Computed values

- D019 Mn₃Ga: GGA-PBEsol (remark: not the ground state) near-Fermi-level density of states (DOS, window half-width ≈ 0.4 eV) 1.365 states/eV per atom, degree of spin polarisation around E_F 47.73 %, largest single-site spin moment (m_max) 1.034 Bohr magnetons; vs observed: ordered moment 2.4 μB (D0_19, for Mn)
- CaCu₂O₃ in Pmmn, Ag-on-Cu substitution (AgCu), 1 in every 16 substituted: HSE06 hybrid DFT (remark: doubtful: the cells may differ in a second way, such as a distortion that only some of them made, so their differences needn't come from the stated change) near-Fermi-level density of states (DOS, window half-width ≈ 0.4 eV) 0.100 states/eV per atom